r2SCAN meta-GGA gives chlorine incorporated in place of oxygen in a low-density amorphous InGaZnO4 network (mass density 5.53 g/cm³) (at an O site originally bonded to Ga at 1.85 Å, Zn at 1.93 Å, In at 2.14 Å, Fermi level at the conduction band minimum, against ½Cl2 and ½O2) (remark: a learned potential made the glass; not checked against measurements; one site in one model; includes a lasting rearrangement of the glass) a formation energy (charge +1) of 0.45 eV. rev-vdW-DF2 gives CH2CHCHC* on Si-terminated HfSi(210) (cell axes b < c < a) (remark: this method missed its lab check) a formation energy (against CH4(g) and H2(g)) of 3.84 eV. optB88-vdW//rev-vdW-DF2 gives CHCHC on O-precovered Ir(211) (5.5 O/nm²) (1.09 nm² cell) (remark: the same calculation in rev-vdW-DF2 missed its lab check on clean surfaces) a formation energy (against CH4(g) and H2(g)) of 2.98 eV and a change in adsorption energy from the clean surface (positive if weaker) of 0.73 eV. HISS gives O_i near the a-Al2O3/a-In3GaZn2O8 interface (1.3 Å into the amorphous Al2O3 from interface 1, bonded to 2 O at charge +2, bonded to 3 Al at charge -2, Fermi level at the VBM of amorphous In3GaZn2O8, against O2 molecules) (remark: one site in one model; includes a wider rearrangement of the stack; not converged with the cell's size; its depth differs with its charge; not checked against measurements) a formation energy (charge +2) of -0.71 eV. RPBE//rev-vdW-DF2 predicts that CHCCHCHO adsorbed on the Pt (111) facet (remark: the same calculation in rev-vdW-DF2 missed its lab check) has a formation energy (against CH4(g), H2O(g) and H2(g)) of 6.74 eV. HSE06 hybrid DFT gives Al substituting for Si near the Si3N4/Al0.25Ga0.75N interfaces on both polar faces (2.6 Å into the amorphous Si3N4 from interface 1, the metal face, (0001), of Al0.25Ga0.75N against Si3N4, at a site bonded to 4 N, Fermi level at the VBM of Al0.25Ga0.75N, against fcc Al and Si) (remark: one site in one model; the defect moves or rebonds away from this site; a hybrid's energy for a metal is a doubtful reference; not checked against measurements) a formation energy (charge 0) of 1.74 eV and a formation energy (charge -1) of 2.69 eV. rev-vdW-DF2 predicts that CHOH on a C54 TiSi2(131) surface terminated by both Si and Ti atoms (indexed with a < b < c) (remark: this method missed its lab check) has a formation energy (against CH4(g), H2O(g) and H2(g)) of 0.95 eV. optB88-vdW//rev-vdW-DF2 predicts that Ru/Si-terminated CsCl-type RuSi(110) precovered with 8.2 Si per nm², with SiH3SiH2 adsorbed (0.97 nm² cell) (remark: the same calculation in rev-vdW-DF2 missed its lab check on clean surfaces; the surface itself rearranges; an adsorbed state may be short-lived) has a formation energy (against SiH4(g) and H2(g)) of -0.83 eV.